Calculated properties

CaGeO3 perovskite(001) (Pnma), d_slab = 5.3 Å / SCAN+rVV10 (remark: doubtful: it includes the strain energy of another functional's geometry) / surface energy 1.25 J/m²
monoclinic MgCd2ZnTe4 (Pm), Sb at the Zn position (SbZn), 1 out of 4 / MACE-MPA-0+D3(BJ) (machine-learned potential) / substitution energy 1.79 eV
gamma-CuCl / r²SCAN / highest zone-centre vibration of the computed cell 246.9 cm⁻¹
hexagonal VW5N6 (P-6m2), neutral N vacancy (Vac_{N}) (site 1 of 3), 48-site supercell / GGA-PBEsol / density of states within about 0.4 eV of the Fermi level 0.436 states/eV per atom